Ru/o-ZrO₂/Ru stack in short circuit ((111)-oriented Pca2_1 film, (0001)-oriented metal), 6 cation planes thick, hcp Ru strained to fit the film, abrupt single-domain model, polarization counted from cubic fluorite, with 1/2 O added for each outermost cation at its top interface, at the bottom electrode; LDA on r²SCAN+rVV10 geometries (remark: the same calculation in r2SCAN+rVV10 missed its lab check; includes any change in the interface's bonding); change in electron Schottky barrier height on polarization reversal (P away from minus toward the electrode) -0.18 eV
Cu (copper) [Fm-3m, cubic], ordered substitutional alloy with Au occupying 1/16 of the Cu sites, neutral Cu₁₅Au cell, space group Im-3m; r2SCAN (remark: good to about 1 Å³); misfit volume per Au solute atom with respect to the pure host 6.8 Å³
hydroxylated MgO(111) substrate with 13.1 × 10¹⁴ bridging OH groups/cm², O atom (in C5H7O2, which has no bond to the surface; bonded to C; accepting 2 H bonds from O; one of 2 alike) of reacted acetylacetone (enol) (split into C5H7O2 (with no bond to the surface) and H (on O)), at a coverage of 1.09/nm²; PBEsol ΔSCF on r²SCAN+rVV10 geometries (remark: other products may be lower); O 1s core ionization energy (relative to the vacuum level of the surface with no adsorbate, calibrated using one experimental peak) 534.57 eV; ΔE_B(O 1s) relative to the substrate line 2.21 eV
amorphous InGaZnO₄ quenched at 3 K/ps, O atom (bonded to 2 Ga and 2 Zn; 3.17 Å from the defect) at an O vacancy with one H 2.2 Å away (charge -1; as H on metal; the missing O was bonded to 2 Ga and 1 Zn; the metals nearest to the vacant site are Ga at 1.6 Å, Ga at 1.6 Å, Zn at 2.1 Å, Ga at 3.2 Å and Zn at 3.4 Å); LAK on r²SCAN geometries (remark: such values missed their lab check; a learned potential made the glass; metals trap two of the electrons, and in HSE06 such forms are almost never as stable as charge +1); ¹⁷O NMR quadrupolar coupling parameter C_Q 3.10 MHz
Si(100)-(2×1):H with one H bonded to each Si of every dimer, band of the skeletal bend at N bonded to two C and Hf (mixed with the symmetric N-C stretch of CH2 bonded to C and N; rock of CH3 bonded to C; the highest in wavenumber of 3 such; one mode per cell) at the reacting site after the step Si-H* + Hf(NEt2)4 → Si-Hf(NEt2)3* + HNEt2, 1.2 nm² supercell; r²SCAN+rVV10 (remark: not checked against measurements; the product may have lower forms); infrared intensity I_⊥ (per cell, field perpendicular to the surface plane) 0.0 km/mol
alpha-alumina, Ga–Mg complex (Ga_Al–Mg_Al), charge +1, spin 1, about C1 symmetry, nucleus: Al with 6 O at 1.82 to 1.99 Å, 6.59 Å from the atom with the most spin; DD-PBE0 on HSE06 geometries; ²⁷Al C_Q -2.56 MHz; Voronoi spin population of the atom -0.009 electrons
Ge–Si scission in SiGe by F⁻(aq) with NH₄⁺(aq) (cluster model: GeH₃-SiH₃), microsolvated by 3 additional H2O, c(preassociated etchant) = 1 mol/L, direct path without an adduct; ωB97M-V/SMD//B3LYP-D4 (remark: this method missed its lab check; the change with temperature is unreliable; rough, as its top isn't a saddle; ωB97M-V's barriers for Ge and SiGe are far above those from measured etch rates); maximum Gibbs energy rise from the reactants or any minimum to a later transition state at 80 °C 171.7 kJ mol⁻¹; per-bond log10 TST rate (rate in s⁻¹) for 1 M preassociated etchant at T = 80 °C -12.5
wurtzite AlN [P63mc], Zr on Al's site next to a vacancy of N, charge -1, spin 1/2, about Cs symmetry, nucleus: N with 4 Al at 1.85 to 1.94 Å, 3.71 Å from the atom with the most spin, mean of 2 alike; DD-PBE0 on HSE06 geometries; ¹⁴N isotropic hyperfine coupling constant 2.21 MHz; axial part b of the ¹⁴N hyperfine interaction (A∥ = a_iso + 2b) 0.56 MHz; quadrupolar coupling constant C_Q for nitrogen-14 -0.15 MHz; Voronoi spin population of the atom 0.008 electrons
SrF2(111), reaction SrI* + F* → Sr vacancy + SrFI(g) at a top Sr atom (originally bonded to 7 F), 1.29 nm² cell; HSE06-D3(BJ)//r²SCAN+rVV10 (remark: not checked against measurements); etch product desorption energy 6.60 eV
C [Fd-3m], Be on C's site next to Mg on C's site, charge 0, spin 1, about C3v symmetry, nucleus: C with 4 C at 1.53 to 1.54 Å, 2.39 Å from the atom with the most spin, mean of 6 alike; HSE06; ¹³C hyperfine A-tensor eigenvalue closest to zero 9.41 MHz; ¹³C hyperfine tensor eigenvalue with the second-largest absolute value 9.53 MHz; largest-magnitude principal component of the carbon-13 HFC tensor 16.5 MHz; core contribution to A_iso(¹³C) -2.22 MHz
aqueous reaction of water with the SiGe model cluster Si(GeH₃)(OH)₂-GeH₃ that breaks the Si–Ge bond, no added explicit water, 1 mol L⁻¹ etchant, direct reaction path bypassing any adduct; ωB97M-V/SMD//B3LYP-D4 (remark: this method missed its lab check; the change with temperature is unreliable; ωB97M-V's barriers for Ge and SiGe are far above those from measured etch rates); maximum Gibbs energy rise from the reactants or any minimum to a later transition state at 80 °C 128.3 kJ mol⁻¹; lg(k/s⁻¹) per bond from Eyring theory in pure H2O at 80 °C -6.1; maximum Gibbs energy rise from the reactants or any minimum to a later transition state at 160 °C 135.8 kJ mol⁻¹; lg(k/s⁻¹) per bond from Eyring theory in pure H2O at 160 °C -3.4
NbB₂ (niobium diboride) [P6/mmm, hexagonal], O interstitial (Oᵢ), p(O₂) = 1 bar, compound formation neglected; RPBE on rescaled r²SCAN geometries (remark: not checked against measurements; the real crystal is probably full of vacancies, unlike this ideal one); log10 of the oxygen solubility (atoms per host atom) at 100 °C -34.4; log10 of the oxygen solubility (atoms per host atom) at 400 °C -21.2; log10 of the oxygen solubility (atoms per host atom) at 800 °C -15.1
AlH(N(CH3)2) adsorbed on Al-terminated D023-ZrAl3(110); rev-vdW-DF2; d_min(Al–Zr), adsorbate Al to surface Zr 2.81 angstrom; shortest adsorbate-surface Al-Al bond length 2.85 angstrom; d_min(N–Al), adsorbate N to surface Al 2.00 angstrom; internal Al-N bond length of the adsorbate 1.99 angstrom; internal C-N bond length of the adsorbate 1.48 angstrom; internal Al-H bond length of the adsorbate 1.61 angstrom
alpha-quartz SiO2 [P3221], Hf on Si's site next to a vacancy of Si, in its lowest form at each charge; DD-r²SCAN (remark: depends on the cell's size; not checked against measurements); lowest principal elastic dipole moment at charge 0 (positive sign: defect expands the lattice) -6.9 eV; intermediate eigenvalue of the elastic dipole tensor in charge state 0 (positive for lattice expansion) 2.7 eV; highest principal component of the elastic dipole tensor, P_max (charge state 0, positive for expansion of the host) 4.4 eV
bare TiN(100), reaction Si(OEt)4 → Si(OEt)3* + OEt* (dissociative adsorption), 1.16 nm² cell; RPBE//r²SCAN+rVV10 (remark: r2SCAN+rVV10 missed its lab check on barriers; a higher saddle may lie on the way; crowded by its periodic images); activation barrier relative to the adsorbed state 0.86 eV; apparent barrier referenced to separated reactants 1.39 eV; reverse activation energy 0.76 eV; energetic span δE, max(E_j − E_i) with state j after state i 1.39 eV
monoclinic gallium oxide, Ga-site Sr (Sr_Ga), charge 0, spin 1/2, on the Ga site with 6 O at a mean 2.00 Å, about C1 symmetry, nucleus: Ga with 6 O at 1.93 to 2.08 Å, 3.25 Å from the atom with the most spin; r²SCAN on HSE06 geometries (remark: a lower, rearranged state exists); nuclear quadrupole coupling constant (NQCC) of gallium-69 9.10 MHz; Voronoi spin population of the atom -0.003 electrons
interstitially incorporated Sn in amorphous Si₂N₂O, mean over the most stable site of each cell; PBEsol on r²SCAN geometries (remark: not checked against measurements; a learned potential made the glass; the guest binds to a flaw of the glass in some cells); transition level (2+/0) above E_v 0.97 eV
amorphous oxide of Ga and Zn in the atomic ratio 1:2, O atom (neighbours Ga at 1.89 Å (which has 4 O), Ga at 1.90 Å (4 O), Zn at 2.07 Å (4 O)), sample 7, generated by quenching, no defect introduced; LAK ΔSCF on r²SCAN geometries (remark: not checked against measurements; a learned potential made the glass); O 1s core-level binding energy shift relative to the O average in the defect-free film 0.29 eV
4H-silicon carbide [P6₃mc, hexagonal], Si-site Pd (Pd_Si), 4H polytype, charge +1, spin 1/2, on the hexagonal site of Si, about C3v symmetry, nucleus: Pd with 4 C at 2.02 to 2.09 Å, part of the defect, 2.09 Å from the atom with the most spin; PBEsol on HSE06 geometries; Voronoi spin population of the atom 0.251 electrons
amorphous oxide of In and Zn in the atomic ratio 1:2, Zn atom (neighbours O at 1.87, 1.95 and 2.14 Å; H at 1.57 Å; nearest metal Zn at 2.82 Å; 1.57 Å from the defect) at interstitial H (charge -1; as H on metal; nearest metals Zn at 1.6 Å, In at 1.9 Å, Zn at 2.1 Å, Zn at 2.6 Å and Zn at 3.2 Å); HSE06 on r²SCAN geometries (remark: such values missed their lab check; a learned potential made the glass; usually not the lowest form at this charge); C_Q(⁶⁷Zn) 33.2 MHz; asymmetry parameter of the nuclear quadrupole interaction 0.82
the gas-phase reaction V(iBu)Cl3 → VCl3 + iBu; a collision-limit estimate on CCSD(T)//PBE0-D3(BJ) (remark: not checked against measurements; the program warned about an electronic state); upper-bound log10 k(p→∞) at 200 °C, with k in s⁻¹ -1.0; upper-bound log10 k(p→∞) at 300 °C, with k in s⁻¹ 2.7; upper-bound log10 k(p→∞) at 400 °C, with k in s⁻¹ 5.2
non-crystalline SiO₂ layer over a non-crystalline InGaZnO₄ underlayer, O atom (bonded to 2 Si at 1.60 to 1.63 Å with an angle of 158°; 4.6 Å from the defect's centre; 1.3 Å into the amorphous SiO2 from the interface) at an O vacancy with added F (charge +1; 5.7 Å into the amorphous SiO2 from the interface) in a stack; r²SCAN ΔSCF on HSE06 geometries (remark: atoms' shifts narrowly missed their lab check; one small model of the interface; includes this model's interface dipole); O 1s CLS vs. mean BE inside defect-free a-InGaZnO₄ 1.64 eV
an As vacancy near the interface of HfO2 on Ga-terminated GaAs(001), 7.6 Å into the GaAs from interface 1, the upper cation-terminated (001) face of GaAs against HfO2, at a site bonded to 4 Ga; r2SCAN (remark: one site in one model; a metastable level in HSE06; the same calculation in HSE06 missed its lab check); Fermi level position above the GaAs VBM where the stable charge state changes between +1 and 0 0.41 eV; Fermi level position above the GaAs VBM where the stable charge state changes between 0 and -1 0.35 eV
a free-standing (101) film of 8 cation layers cut from polar orthorhombic (Pca21) Hf0.5Zr0.5O2, polar axis c, Hf and Zr in alternate planes, 1×2 cell, with 1 × (O²⁻ added on the positive face and O²⁻ taken off on the negative face) per 74 Å² cell; r²SCAN on r²SCAN+rVV10 geometries (remark: not checked against measurements; the bare film is only metastable); total-energy difference from the pristine slab per charge pair introduced at the surfaces (negative = stabilizing) -1.285 eV
gaseous TiCl2(OMe)2, name: dichlorodimethoxotitanium; binary-encounter-Bethe (BEB) theory on G0W0 levels//ωB97X-D3(BJ) (remark: not checked against measurements); total EI cross section (100 eV) 19.4 Å²; total EI cross section (200 eV) 15.6 Å²; total EI cross section (500 eV) 9.30 Å²; total EI cross section (1000 eV) 5.67 Å²
TiSi₂ (titanium disilicide) [Fddd, orthorhombic], free-standing (010) nanofilm (thickness 0.62 nm), ordered hydrogen adatoms on the upper surface at 4.9 per nm², 9 atomic planes, both surfaces ending in silicon and cut 0.72 Å above the nearest underlying titanium plane, axes a, b, c in order of increasing length; r2SCAN (remark: not checked against measurements); E_ads per H atom (vs. ½ H₂, negative = exothermic, ZPE excluded) -0.41 eV
interstitial H near the SiO₂/GaN(1-100) interface, amorphous SiO₂ layer, 2.9 Å away from interface 2, bonded to 1 oxygen when the charge is +1 and to 2 gallium when it is -1; HSE06 (remark: one site in one model; one charge is only metastable; its depth differs with its charge; this method missed its lab check); thermodynamic transition level ε(+1/-1) relative to the valence band maximum of amorphous SiO₂ 4.84 eV; (+1/-1) charge transition level below the CBM of amorphous SiO₂ 2.63 eV
adsorbed tantalum cluster of 3 atoms on clean TaC(100), lowest-energy isomer identified, without surface reaction; PBEsol (remark: the same calculation in r2SCAN+rVV10 missed its lab check; the intact adatom is only metastable; rests on an intact structure that is metastable against reacting with the surface); energy gain per atom on clustering of isolated adatoms (positive if clustering is favorable) 1.32 eV; reaction energy for cluster(N) → cluster(N−1) + isolated adatom, all adsorbed 1.78 eV
the gas-phase ligand exchange WH3Br2 + SiH4 → WH4Br + SiH3Br; PW6B95-D3(BJ)//ωB97X-D3(BJ) (remark: not checked against measurements; strong spin-orbit coupling is left out); enthalpy change of the reaction at 298 K 79.3 kJ mol⁻¹
dissociation of adsorbed Ru(CO)₄ into adsorbed Ru(CO)₃ and CO on the Ru/Si-terminated (110) surface of CsCl-structured RuSi bearing 14.4 Si atoms per nm², 0.97 nm² surface supercell; optB88-vdW//rev-vdW-DF2 (remark: the same calculation in rev-vdW-DF2 missed its lab check on clean surfaces' barriers; the clean surface's value is doubtful); change in apparent activation energy relative to the clean surface, both measured from the gas phase 1.13 eV
GaN (gallium nitride), Ga-site Mo (Mo_Ga), charge +1, spin 1, about C3v symmetry, nucleus: N with 4 Ga at 1.94 to 1.95 Å, 4.98 Å from the atom with the most spin, mean of 3 alike; r²SCAN on HSE06 geometries (remark: in a test radical the isotropic part was over 25% off the all-electron value); ¹⁴N isotropic hyperfine coupling constant 0.89 MHz; axial part b of the ¹⁴N hyperfine interaction (A∥ = a_iso + 2b) 0.13 MHz
non-crystalline Al₂O₃ layer over a non-crystalline InGa₃Zn₂O₈ underlayer, In atom (bonded to 5 O at 2.00 to 2.23 Å; 2.8 Å from the defect's centre; 1.6 Å into the amorphous InGa3Zn2O8 from the interface) at an O vacancy with added 2 H (charge +4; 0.4 Å into the amorphous Al2O3 from the interface) in a stack; r²SCAN ΔSCF on HSE06 geometries (remark: atoms' shifts narrowly missed their lab check; one small model of the interface; includes a wider rearrangement of the stack; an unsure alignment; the passivant doesn't stay bonded at the defect); In 3d CLS vs. mean BE inside defect-free a-InGa₃Zn₂O₈ 1.06 eV